DFT results

Crystal  Space group  System  Functional  Ionization energy [eV]  measured
Be₅Sb₂Te₄(150) surface  C222₁, orthorhombic  -  r²SCAN+rVV10  5.24  -
BiOI(0001) surface  R3̄m, rhombohedral  -  r²SCAN+D4  6.49  -
HgCuTeI(001) surface  Pmma, orthorhombic  -  r²SCAN+rVV10  5.34  -
IrAl₅Bi₆Te₆O₃₆(101̄2) surface  P321, trigonal  -  DFT (r2SCAN)  6.07  -
scheelite NbLaO₄(001) surface  -  -  r²SCAN+rVV10  7.15  -
alpha-CuV2O6  P-1  (101) surface  r²SCAN+U+rVV10  8.35  -
AgBa₄NaAs₂Te₂(001) surface  Pmmn, orthorhombic  -  r²SCAN+rVV10  2.77  -
Ta₂CuO₆(010) surface  Immm, orthorhombic  -  r²SCAN+U  7.36  -
MoHf₃Sc₂N₆(131) surface  C2/m, monoclinic  -  DFT (r2SCAN)  2.23  -
2H-MoTe₂(0001) surface  P6₃/mmc, hexagonal  -  r²SCAN+D4  5.00  ionisation energy = 4.9 eV ((0001) face, photoemission)
Sb2SiSe4  P42/m  (100) surface  r²SCAN+rVV10  5.02  -
VGd₂O₂Se₂(101̄4) surface  R3̄m, rhombohedral  -  DFT (r2SCAN)  3.87  -